Simulation summary

compound  space group  functional  result
GeSnSSe  R3m  r2SCAN meta-GGA  volume 24.8 Å³ per atom
DyLaRu6B3C  P-6m2  MACE-MPA-0 (machine-learned potential)  formation enthalpy -0.36 eV atom⁻¹